Calculated properties

formula  symmetry  system  theory  remark  volume change [%]
TlScF₆  R3̄, rhombohedral  at 15 GPa  HSE  -  -31.38
Mg₂Cd₄S₃Se₃  P3m1, trigonal  at 3 GPa  r²SCAN  -  -4.803
TiPt₂Se₆  P3̄m1, trigonal  at 6 GPa  r2SCAN+D3(BJ)  -  -10.47
BeZn₂Te₃  P3m1, trigonal  at 2 GPa  HSE  -  -3.552
Hf2TiSiC4  P3m1  at 8 GPa  HSE  -  -4.244
InGaAl₂Sb₄  P4̄m2, tetragonal  at 3 GPa  r²SCAN  -  -4.993
AgCu₅  P4/mmm, tetragonal  at 10 GPa  r²SCAN  -  -5.655
CrRh₄CuGa₂  P4/mmm, tetragonal  at 7.5 GPa  r²SCAN  -  -3.193
Sn₄PbSe₅  I4/m, tetragonal  at 4 GPa  GGA-PBEsol  -  -6.131
BiSb₃S₆  Cm, monoclinic  at 1 GPa  rVV10  -  -3.238
MgScNO  P4/mmm  at 12 GPa  r²SCAN  -  -5.493
rhombohedral LaFeO₃  -  at 2.5 GPa  r²SCAN  -  -1.638
TiRhAg₂  I4/mmm, tetragonal  at 3 GPa  r²SCAN  -  -1.794
chalcopyrite AgAlTe₂  -  at 8 GPa  r²SCAN  -  -11.73
TiSTe  P6̄m2, hexagonal  at 4.5 GPa  r2SCAN+D3(BJ)  -  -9.079
CsBe4P3  P4/mmm  at 8 GPa  HSE  -  -10.83
Pb2Fe2OS2F2  I4/mmm  at 2 GPa  r²SCAN  -  -2.271
TaWMo₂N₄  P3̄m1, trigonal  at 3 GPa  r²SCAN  -  -0.787
InAl2N3  I-4m2  at 5 GPa  r²SCAN  -  -2.528
AlBP2  R3m  at 4.5 GPa  r²SCAN  -  -3.762
K6Hg3O  C2/m  at 1 GPa  r²SCAN  -  -7.751
MoN₂  P6₃/mmc, hexagonal  at 5 GPa  r²SCAN  -  -1.430
SnCd₃SSe₃  R3m, rhombohedral  at 0.5 GPa  r²SCAN  -  -0.720
Ga₄PAsSb₂  R3m, rhombohedral  at 6 GPa  r²SCAN  -  -7.676
AlB2N3  P3m1  at 10 GPa  r²SCAN  -  -3.153
Sc₃GaN₄  I4/mmm, tetragonal  at 5 GPa  r²SCAN  -  -2.245
In₅N₄P  R3m, rhombohedral  at 20 GPa  r²SCAN  -  -12.11
Ti₃S₃Se₂Te  R3, rhombohedral  at 1.5 GPa  r2SCAN+D3(BJ)  -  -3.960
GaBNP  P3m1, trigonal  at 4 GPa  r²SCAN  -  -2.205
Ba2OsBiO6  R-3  at 1.5 GPa  HSE  not the ground state  -1.040
CsRbBr₂F₂  I4mm, tetragonal  at 2 GPa  r²SCAN  -  -7.691
rhombohedral BN  -  at 1.5 GPa  r2SCAN+rVV10  -  -3.273